Q: What does MACE-MPA-0 (machine-learned potential) give for Ba4YSbS8 [Cmmm]?
A: The frequency of the lowest Γ-point optical mode (negative values denote imaginary frequencies) is -56.42 cm⁻¹.

Task: estimate the LDA result for C13H10N4O5 [C2] (at 2 GPa) (remark: doubtful).
Answer: conduction-band effective mass 2.86 m0

Task: estimate the HSE06 result for Sc4FeZn [P4/mmm].
Answer: calculated energy gap 0.00 eV

Task: estimate the LDA result for V4Mo3Fe [P4/mmm].
Answer: magnetic moment per atom 0.07 μ_B/atom